Calculated properties

Formula & Symmetry & System & Method & Remark & Result \\
\hline
gaseous WOBr2 & - & 10 Pa in 100 Pa of N2 & unimolecular rate theory on CCSD(T)//PBE0-D3(BJ) & the same calculation in ωB97M-V missed its lab check on main-group rates; a ground state's spin is unsure & lg(k_upper / s⁻¹) at 100 °C, one-step unimolecular decomposition, sum over channels -39.6; lg(k_upper / s⁻¹) at 200 °C, one-step unimolecular decomposition, sum over channels -28.6; lg(k_upper / s⁻¹) at 300 °C, one-step unimolecular decomposition, sum over channels -21.5; lg(k_upper / s⁻¹) at 400 °C, one-step unimolecular decomposition, sum over channels -16.6 \\
beta-Si3N4 & P63/m & vacancy of N, charge -2, spin 1/2, on the N site with 3 Si at a mean 1.74 Å, about Cs symmetry & r2SCAN on HSE06 geometries & - & total nitrogen spin population 0.29 electrons; total silicon spin population 0.71 electrons \\
one Ni atom on a free-standing octahedral (1T) TiS2 monolayer missing one S atom from its upper face & - & - & r2SCAN+rVV10 & this method missed its lab check & binding energy at the most stable site, relative to the free atom (positive = bound) 4.67 eV; saddle-point energy for passing through, measured from the free-atom limit -2.84 eV; energy of the Ni atom at its global minimum site, bulk Ni as reference 0.17 eV; saddle-point energy for Ni permeation through the sheet, relative to bulk Ni 2.01 eV; energy at the global minimum site vs. adatom on the pristine sheet -0.05 eV; energy at the through-sheet saddle point with respect to an adatom on the defect-free sheet 1.79 eV \\
the aqueous conversion of [Y(C3H2O4)(H2O)5]⁺ (capped trigonal prismatic, singlet, ligand bound by 2 carboxyl O) to [Y(C3H2O4)(H2O)7]⁺ (square antiprismatic, singlet, ligand bound by 1 carboxyl O) & - & balanced by liquid water; ligand, in any protonation state: malonate & r2SCAN-D4/SMD//B3LYP-D4 with no outer waters & not checked against measurements & ΔG⦵ at 25 °C 7.1 kJ mol⁻¹ \\
decomposition of adsorbed Al(CH3CH(CH2)CH3)Cl to adsorbed AlCl and CH3CH(CH2)CH3 on the Al/Ir termination of IrAl(110) & - & - & harmonic transition-state theory on RPBE//rev-vdW-DF2 & - & log10 of the forward rate constant in s⁻¹ at 200 °C 3.7; log10 of the forward rate constant in s⁻¹ at 300 °C 5.1; log10 of the forward rate constant in s⁻¹ at 400 °C 6.2; lg(k_rev/s⁻¹) at 300 °C, site-normalised, unit coverages 3.9 \\
N at the coincidence interface of Ir(111) with Si-terminated 3C-SiC(111) & - & one solute atom per 0.77 nm², matched at 4:3 surface cells, rotated by 30°, SiC strained by 1.9% and 1.9% & DFT-PBEsol & not checked against measurements; an idealized interface, with no sites tried inside the SiC & segregation energy at the most stable site, relative to an interstitial site in bulk Ir (negative = favorable segregation) -1.72 eV \\
gaseous B(CF3)Cl2 & - & name: dichloro(trifluoromethyl)borane & CCSD(T)//ωB97X-D3(BJ) & - & ionisation energy (vertical) 12.43 eV; adiabatic ionization energy (AIE) 11.36 eV \\
anyuiite (AuPb2) & - & DFT-r2SCAN optimised crystal structure & LAK + Boltzmann transport with a constant relaxation time & the same calculation in r2SCAN missed its lab check on Hall coefficients for a constant mean free path & ordinary Hall effect (OHE) coefficient in a weak a-axis magnetic field at 295 K (negative for electrons) -1.71 ×10⁻¹⁰ m³/C; low-field ordinary Hall coeff. (295 K, B ∥ c, n-type negative) 1.30 ×10⁻¹⁰ m³/C; orientationally averaged weak-field ordinary Hall coefficient at 295 K -0.707 ×10⁻¹⁰ m³/C \\